Computed values

At the r²SCAN+rVV10 level, the (100) surface of NiIn2 (space group Fddd) (7.9 Å film) shows a density of states within about 0.2 eV of the Fermi level of 0.479 states/eV per atom.
According to r²SCAN, the (11-20) surface of Ba2Pt6AlP (space group R-3m) (9.8 Å film) has a density of states within about 0.2 eV of the Fermi level of 0.541 states/eV per atom.
At the WC level, a neutral H interstitial in AuZn (space group P213) (32-atom cell) shows a density of states within about 0.4 eV of the Fermi level of 0.204 states/eV per atom.
According to HSE, the (100) surface of tetragonal FeRh2Sn (space group No. 139) (slab thickness = 8.2 Å) (remark: doubtful) has a spin polarisation near the Fermi level of -2.88 %.
According to DFT-LDA, the (10-10) surface of hexagonal Y3CBi (space group No. 194) (slab thickness = 11.7 Å) has a density of states within about 0.2 eV of the Fermi level of 0.976 states/eV per atom.
According to HSE, a Zr dopant on a Pd site in PdCoO2 delafossite (1/7 substitution) has a density of states within about 0.4 eV of the Fermi level of 0.135 states/eV per atom.
According to N12-SX, the (110) surface of cubic BaMg3 (space group No. 225) (slab thickness = 5.5 Å) (remark: doubtful: it includes the strain energy of another functional's geometry) has a surface energy of 0.55 J/m².
At the GGA-PBEsol level, a vanadium dopant on a Ti site in hexagonal TiIr3 (space group No. 194) (1/6 substitution) shows a substitution energy of 0.64 eV.
According to GGA-PBEsol, monoclinic BaPd2SnSb (space group No. 11) (remark: without LO-TO splitting) has a highest zone-center phonon of 177 cm⁻¹.
At the revM06 level, BaBe2N2 (space group I4/mcm) shows a calculated widest gap near the Fermi level of 3.750 eV and a calculated gap between filled and empty levels of 3.750 eV.
According to HSE, monoclinic Mo4Rh8CoNi3 (space group No. 8) has a density of states within about 0.4 eV of the Fermi level of 0.477 states/eV per atom, a spin polarisation near the Fermi level of 2.81 % and a largest spin moment on one atom of 2.217 μB.
At the DFT-LDA level, the (010) surface of monoclinic CoPt2Ni3 (space group No. 8) (slab thickness = 7.9 Å) shows a work function of 4.93 eV.
At the SevenNet-l3i5 (machine-learned potential) level, a neutral Sn-on-Si antisite defect (site 4 of 5) in monoclinic Sn7Si5 (space group No. 6) (in the silicon-rich limit, using a cell of 24 atoms) shows a formation energy of -0.34 eV.
According to DFT-LDA, monoclinic Ca3Sc2HfAs6 (space group No. 12) has a density of states within about 0.4 eV of the Fermi level of 0.454 states/eV per atom.
According to HSE, monoclinic MgNi5AsP (space group No. 15) has a density of states within about 0.4 eV of the Fermi level of 0.381 states/eV per atom and an energy of mixing from MgNi5P2 and MgNi5As2 in the Immm structure of 5.463 meV/atom.
At the rVV10 level, a free-standing 2D crystal of rhombohedral Mn2SSe2 (space group No. 166) (1-layer) shows a magnetic moment of 1.51 μB per atom.
At the HSE level, Pd2Ag7 (space group P-31m) shows a calculated band gap of 0.00 eV.
At the r²SCAN level, a neutral vacancy on the Hf sublattice in orthorhombic HfWSi (space group No. 62) (cell size N_atoms = 24) shows a density of states within about 0.4 eV of the Fermi level of 0.304 states/eV per atom.
At the GGA-PBEsol level, a neutral Fe-on-Cu antisite defect (site 1 of 2) in tetragonal FePtCu2 (space group No. 119) (32-atom cell, chemical potentials of the pure elements) shows a formation energy of 0.13 eV.
According to HSE, the (100) surface of tetragonal In4GaAs2Sb3 (space group No. 119) (slab thickness = 6.7 Å) has a calculated smallest direct gap of 0.725 eV.
At the DD-RSH-CAM level, an As dopant on an O site (site 1 of 2) in ScAlO3 perovskite (1/24 substitution) shows a calculated gap between filled and empty levels of 2.896 eV, a net spin moment of the cell of 1 μB and a largest spin moment on one atom of 0.378 μB.
At the GW (G₀W₀@HSE06) level, a neutral native Zn interstitial in tetragonal HgZn4S5 (space group No. 82) (cell size N_atoms = 40) shows a calculated gap between filled and empty levels of 1.825 eV.
According to r²SCAN, a P dopant on a Se site (site 3 of 4) in a sheet of PtSSe (1/12 substitution) has a substitution energy of 1.10 eV.
At the r²SCAN level, a Pd dopant on a Zr site in rhombohedral Zr3O (space group No. 167) (1/24 substitution) shows a lattice constant a of 5.654 Å, a lattice constant c of 15.50 Å, a mean distance from the doped site to its 2 nearest neighbours of 2.706 Å and a change in volume per atom of -0.432 %.